{"compound": "Si2CN4(100)/PbSe(110)", "method": "r2SCAN+rVV10", "work of separation [J/m²]": 0.585, "shortest distance across [Å]": 2.29, "interface dipole [eV]": 1.14}
{"compound": "W6RuC7", "space_group": "P-6", "method": "DFT-r2SCAN", "volume [Å³/atom]": 10.3}
{"compound": "Ni2Ge(100) contact to SrO(100)", "method": "r2SCAN+rVV10 with HSE06 band edges", "remark": "this method failed a lab check: a barrier's change between two metals on one substrate", "electron barrier [eV]": 1.64, "hole barrier [eV]": 3.13}
{"compound": "Fd-3m C(110) on P21/c As2Se3(010), fit 2", "method": "r2SCAN+rVV10 with HSE06 band edges", "valence offset (film less substrate) [eV]": -1.19, "conduction offset (film less substrate) [eV]": 2.15}
{"compound": "NbSi2/CdSe(10-10)", "method": "DFT-r2SCAN", "interface energy [J/m²]": 1.46}
{"compound": "V(100)/monolayer SnS junction", "method": "r2SCAN+rVV10 with HSE06 band edges", "remark": "the sheet didn't stay whole; this method failed a lab check: a barrier's change between two contacts, against spectra", "electron barrier [eV]": 0.766, "hole barrier [eV]": 1.37}
{"compound": "ZnSe(110) on BaSnO3(100), coincidence cell 3", "method": "r2SCAN+rVV10 with HSE06 band edges", "valence offset (film less substrate) [eV]": 1.58, "conduction offset (film less substrate) [eV]": 1.33}
{"compound": "Al0.0625Ga0.9375As0.4375Sb0.5625/In0.4375Al0.5625As0.875Sb0.125 heterojunction, pseudomorphic on InP(001)", "method": "HSE06 with spin–orbit coupling", "electron barrier from the first layer into the second [eV]": 0.0114, "hole barrier from the first layer into the second [eV]": 0.539, "calculated first layer's gap [eV]": 0.777, "calculated second layer's gap [eV]": 1.33}
{"compound": "LiZnP(110) on BeSe(110)", "method": "r2SCAN+rVV10 with HSE06 band edges", "valence offset (film less substrate) [eV]": 0.879, "conduction offset (film less substrate) [eV]": -0.605}
{"compound": "CaI2(0001) on CuBS2(101)", "method": "r2SCAN+rVV10 with HSE06 band edges", "valence offset (film less substrate) [eV]": -1.74, "conduction offset (film less substrate) [eV]": -0.200}
{"compound": "BeS(110) on Te2O5(001)", "method": "r2SCAN+rVV10 with HSE06 band edges", "valence offset (film less substrate) [eV]": 1.88, "conduction offset (film less substrate) [eV]": 2.62}
{"compound": "NdSe(100) contact to Ca2Si(100)", "method": "r2SCAN+rVV10 with HSE06 band edges", "remark": "this method failed a lab check: a barrier's change between two metals on one substrate; 4f levels left out", "electron barrier [eV]": 0.299, "hole barrier [eV]": 0.377}